Formula & Space group & Case & Theory & Remark & Result \\
\hline
Y2LuScO6 & R3, rhombohedral & - & DFT (r2SCAN) & doubtful & direction-averaged hole mass mh (harmonic mean) 2.748 m0 \\
CdH2O2 & P-3m1, trigonal & two-dimensional (2D) nanosheet, 1-layer slab & rev-vdW-DF2 & doubtful & direction-averaged hole mass mh (harmonic mean) 1.304 m0 \\
Li4Ag4S3O & Imm2, orthorhombic & - & revPBE+D3(BJ) & - & direction-averaged hole mass mh (harmonic mean) 1.265 m0 \\
Cs3BiSbBr9 & P3m1, trigonal & - & DFT (PBE) & - & direction-averaged hole mass mh (harmonic mean) 1.437 m0; alloy formation enthalpy from the P-3m1 parent compounds Cs3Sb2Br9 and Cs3Bi2Br9 -0.341 meV atom⁻¹ \\
SrCdSbF & P4/nmm, tetragonal & - & PBE+D3(BJ) & - & direction-averaged hole mass mh (harmonic mean) 0.299 m0 \\
ordered Sc0.6Al0.4N & Immm, orthorhombic & - & DFT-LDA & - & direction-averaged hole mass mh (harmonic mean) 0.396 m0 \\
Cs5AgSeS2 & Cm, monoclinic & - & PBEsol+D3 & - & direction-averaged hole mass mh (harmonic mean) 2.035 m0 \\
ordered Cd0.5Zn0.5Cl2 & P2/m, monoclinic & - & PBE+D3(BJ) & doubtful & direction-averaged hole mass mh (harmonic mean) 1.302 m0 \\
WMoSeTe3 & P21/m & - & r2SCAN+rVV10 & - & direction-averaged hole mass mh (harmonic mean) 1.453 m0 \\
LaYH6O6 & P-6, hexagonal & - & DFT-LDA & - & direction-averaged hole mass mh (harmonic mean) 0.970 m0 \\
ordered Ga2Se1.5S1.5 & P1, triclinic & - & DFT (PBE) & doubtful & direction-averaged hole mass mh (harmonic mean) 0.426 m0 \\
WMoSe3Te & Pmn21, orthorhombic & two-dimensional (2D) nanosheet, 2L & PBE+D3(BJ) & doubtful & direction-averaged hole mass mh (harmonic mean) 0.614 m0 \\
La2YLuO6 & Cm & - & DFT (PBE) & doubtful & direction-averaged hole mass mh (harmonic mean) 1.253 m0 \\
In2SSe2 & Cm, monoclinic & - & PBE+D3(BJ) & doubtful & direction-averaged hole mass mh (harmonic mean) 0.713 m0 \\
K3RbPd6Te8 & C2, monoclinic & - & WC & - & direction-averaged hole mass mh (harmonic mean) 0.720 m0 \\
GeHfN2O & Cm, monoclinic & - & DFT (PBE) & doubtful & direction-averaged hole mass mh (harmonic mean) 2.246 m0 \\
YSc2AlN4 & Cmmm, orthorhombic & - & DFT (PBE) & doubtful: the gap is so narrow that the bands may be inverted & direction-averaged hole mass mh (harmonic mean) 0.354 m0 \\
In4AlGaN6 & Cm, monoclinic & - & r2SCAN+rVV10 & - & direction-averaged hole mass mh (harmonic mean) 0.275 m0; alloy formation enthalpy from the Cmc21 parent compounds In2GaN3 and In2AlN3 0.983 meV atom⁻¹ \\
CdCl2 & R-3m, rhombohedral & two-dimensional (2D) nanosheet, 2L & DFT-LDA & doubtful & direction-averaged hole mass mh (harmonic mean) 1.050 m0 \\
PbCaZrTiO6 & I-4, tetragonal & - & mBJ & - & direction-averaged hole mass mh (harmonic mean) 1.211 m0 \\
Pb3ZrTiSnO9 & Pm, monoclinic & - & LAK & doubtful & direction-averaged hole mass mh (harmonic mean) 0.845 m0 \\
NaLiGeTeO6 & R3, rhombohedral & - & PBEsol+D3(BJ) & doubtful & direction-averaged hole mass mh (harmonic mean) 4.681 m0 \\
Pb6SSe5 & C2/m, monoclinic & - & DFT (PBE) & doubtful & direction-averaged hole mass mh (harmonic mean) 0.134 m0 \\
Zn3Pb2SiCl18 & - & sheet & DFT (r2SCAN) & - & direction-averaged hole mass mh (harmonic mean) 3.519 m0 \\
ordered PbS0.8Se0.2 & R-3m, rhombohedral & - & MS2 & doubtful & direction-averaged hole mass mh (harmonic mean) 0.115 m0 \\
ordered GaSe0.625Te0.375 & - & two-dimensional (2D) nanosheet & PBEsol+D3(BJ) & - & direction-averaged hole mass mh (harmonic mean) 2.363 m0 \\
MgSiO3 & C2/m, monoclinic & - & DFT-LDA & doubtful & direction-averaged hole mass mh (harmonic mean) 8.117 m0 \\
InGaAlN3 & P3m1, trigonal & - & DFT (PBE) & doubtful & direction-averaged hole mass mh (harmonic mean) 0.367 m0 \\
In4AsPO10 & P1, triclinic & - & DFT (PBE) & doubtful & direction-averaged hole mass mh (harmonic mean) 2.248 m0 \\
In4Se3S & C2/m & - & PBE+D3(BJ) & - & direction-averaged hole mass mh (harmonic mean) 0.159 m0 \\
MgCdGe2O6 & R3 & - & RPBE & - & direction-averaged hole mass mh (harmonic mean) 2.447 m0 \\
Ge3N2O3 & Cmcm, orthorhombic & - & DFT (PBEsol) & doubtful & direction-averaged hole mass mh (harmonic mean) 0.806 m0 \\